Calculations on the etch step (*O)2SiF2 + MeOH(g) → (*O)SiF2(OCH3) + *OH (MeOH breaking the Si-O back bond) on α-quartz SiO2(0001) with 9.7 geminal silanols per nm² (1.44 nm² cell) with r2SCAN+rVV10 yield a Si-O distance at the transition state (a bond that the reaction forms) of 1.76 Å, a O-H distance at the transition state (a bond that the reaction forms) of 1.27 Å, an oxygen–hydrogen separation in the transition state for the bond that breaks of 1.19 Å, a silicon–oxygen separation in the transition state for the bond that breaks of 1.87 Å and a transition-state imaginary frequency ν‡ (lower limit) of 1093 cm⁻¹.

Calculations on the etch step (*Si)SiBr3 + H2O(g) → *SiH + SiBr3(OH)(g) (H2O breaking the last Si-Si back bond) on H-covered Si(111) with one adatom bound to each topmost Si (1.15 nm² cell) with r2SCAN+rVV10 yield a Si-O distance at the transition state (a bond that the reaction forms) of 1.76 Å, a Si-H distance at the transition state (a bond that the reaction forms) of 2.04 Å, an oxygen–hydrogen separation in the transition state for the bond that breaks of 1.06 Å, a scissile Si–Si bond length in the transition-state geometry of 3.17 Å and a transition-state imaginary frequency ν‡ (lower limit) of 381 cm⁻¹.